Calculated properties

Q: What does r2SCAN+rVV10 give for the reaction [C2H3O2]* + Hf(MeCp)2Me(OMe) → Me* + [C2H3O2]Hf(MeCp)2(OMe)* (Hf(MeCp)2Me(OMe) = methoxo(methyl)bis(methylcyclopentadienyl)hafnium) at a full inhibitor layer of acetic acid (bound by AcOH → C2H3O2* + ½ H2; 6.7 per nm²) on bare copper(111) (1.48 nm² periodic slab model) (remark: an unconfirmed saddle)?
A: The Bader charge of the reacting Cu atom at the transition state is 0.39 e, the Bader charge of the reacting O atom at the transition state is -1.30 e, the Bader charge of the reacting Hf atom at the transition state is 2.38 e and the Bader charge of the reacting C atom at the transition state is -0.49 e.